DFT results

According to r²SCAN+rVV10, a Ta2O5 (100)/Ba5Ta4O15 (0001) junction has a work of separation of 0.782 J/m², a shortest distance across of 2.07 Å and an interface dipole of 2.35 eV.

According to r²SCAN+rVV10, NiAl(110) on Sr2TiO4(001) (K2NiF4 structure) has a spacing of 2.51 Å.

At the r²SCAN+rVV10 with HSE06 band edges level, F-43m AlAs(111)B on R-3m Bi2Se3(0001), fit 2 shows a valence offset (film less substrate) of 0.683 eV and a conduction offset (film less substrate) of 2.44 eV.

According to r²SCAN+rVV10 with HSE06 band edges, an Ag3Sn (100)/CaSnF6 (01-12) Schottky contact (remark: this method failed a lab check: a barrier's change between two metals on one substrate) has an electron barrier of 1.09 eV and a hole barrier of 6.88 eV.

According to a dielectric-dependent hybrid+SOC, the BaTiO3/Na0.5K0.5NbO3 interface (substrate: KSbO3(001)) has a hole barrier from the first layer into the second of 0.212 eV, a computed first layer's gap of 3.20 eV and a computed second layer's gap of 3.01 eV.

According to r2SCAN, Mn3FeSi4 (2-1-13) in R3 has a surface energy of 2.02 J/m2.

At the r²SCAN+rVV10 level, Fm-3m Rh(100) on Fm-3m LuS(100) shows a work of separation of 3.71 J/m², a shortest distance across of 2.87 Å and a contact potential of 2.78 eV.

At the r²SCAN+rVV10 level, a Cu (110)/NaO (10-10) junction (remark: this method failed a lab check: work of separation) shows a work of separation of 1.59 J/m².

According to r²SCAN+rVV10, a NbAs (101)/Pd3P2S8 (0001) junction has a shortest distance across of 2.44 Å and an interface dipole of -1.27 eV.

At the r²SCAN+rVV10 level, the In (101)/PbWO4 (101) interface (remark: this method failed a lab check: a work of adhesion's change between two substrates) shows a work of separation of 0.420 J/m², a work of adhesion (at most twice the metal's surface energy) of 0.423 J/m² and a contact angle of 100 degrees.

At the r2SCAN level, a-ZrO2 covered by HfW (remark: a learned potential made the glass; this method failed a lab check: effective work function on HfO₂) shows an effective work function of 3.69 eV.

At the r²SCAN+rVV10 with HSE06 band edges level, a Nb (110)/SrGa4O7 (001) Schottky contact (remark: this method failed a lab check: a barrier's change between two metals on one substrate) shows an electron barrier of 0.288 eV and a hole barrier of 4.09 eV.

At the r²SCAN+rVV10 level, TaNb2VTe8 in C2/m shows a volume of 27.3 Å³/atom.

According to r²SCAN with HSE06 band edges, Hf5Si3 on top of Ge (001) has an electron barrier of 0.414 eV and a hole barrier of 0.239 eV.

At the r²SCAN+rVV10 level, Cmcm CaAg(010) on R-3m Bi2Se3(0001) (remark: this method failed a lab check: work of separation) shows a work of separation of 1.37 J/m².

At the r²SCAN with HSE06 band edges level, SrSi on top of Ge (001) shows an electron barrier of 0.485 eV and a hole barrier of 0.168 eV.